Compound  Space group  Case  Functional  Remark  Net moment [μB per atom]
Zr2FeIn  P4/mmm  (110) surface, 4.4 Å film  HSE06  doubtful  0.1
Ca<sub>2</sub>MgCoRh  C2/c  -  HISS  -  0.4
CoNi<sub>4</sub> (100) surface  I4/m  8.2 Å film  HSE06  -  1.1
Sr<sub>4</sub>CrMoO<sub>8</sub>  Cmmm  -  PBEsol  -  0.1
Mn<sub>2</sub>Ag<sub>2</sub>AsS<sub>6</sub>  C2/m  -  r2SCAN  not the ground state  0.6
NiAgCu5  R3m  (11-20) surface, 5.2 Å film  r2SCAN  -  0.1
VOF (vanadium(III) oxyfluoride)  Pnma  -  HISS  -  0.7
Co2Ni7  P-31m  (11-20) surface, 6.4 Å film  PBEsol  -  0.9
ThNpO<sub>2</sub>Se<sub>2</sub>  Imma  -  PBEsol  -  0.5
PbMn2Br6  C2/m  -  r²SCAN+rVV10  -  1.1
Fe3Co2Pd  P4/mmm  (110) surface, 7.7 Å film  rMS-RPBEl  -  2.1
Sc4TiIn5  P4/mmm  (110) surface, 6.6 Å film  HISS  -  0.1